formula & space group & method & calculated gap between filled and empty bands at the mesh's k-points, which can be wider than the band gap (0 if under 0.1 eV) [eV] \\
\hline
F7 Li1 V2 & C2/c & PBE+U & 2.19 \\